Calculated properties

ScAlN2 (P4/mmm) (+1.6% biaxial strain in the (110) plane, other dimensions held) was studied in LDA, where its hole mass (harmonic mean over directions) equals 0.261 m_e, its energy relative to the unstrained cell equals 8.418 meV/atom and its mean in-plane stress, positive in tension equals 8.339 GPa. MgHgIn4S8 (F-43m) (+3% biaxial strain in the (110) plane) was studied in PBEsol, where its hole mass (harmonic mean over directions) equals 0.943 m_e, its energy relative to the unstrained cell equals 14.48 meV/atom and its mean in-plane stress, positive in tension equals 3.365 GPa. monoclinic TiZrHf2O8 (Cm, no. 8) ([001] axis strained by +3%, remaining dimensions unchanged) was studied in PBE, where its hole mass (harmonic mean over directions) equals 3.016 m_e. Within PBEsol, trigonal S (P3121, no. 152) is found to have a hole mass (harmonic mean over directions) of 0.879 m_e. Within LDA, cubic K2SeBr6 (Fm-3m, no. 225) (ε_[110] = +1%, uniaxial) (remark: doubtful) is found to have a hole mass (harmonic mean over directions) of 0.821 m_e. rhombohedral TiZrCa2O6 (R3m, no. 160) was studied in PBEsol, where its hole mass (harmonic mean over directions) equals 1.391 m_e and its energy relative to the P4/mmm structure equals -47.24 meV/atom. Within r²SCAN, tetragonal Cd4CCl4 (I4/mmm, no. 139) is found to have a hole mass (harmonic mean over directions) of 1.423 m_e. Within PBE, TiSiO4 (F-43m) (remark: doubtful) is found to have a hole mass (harmonic mean over directions) of 1.652 m_e.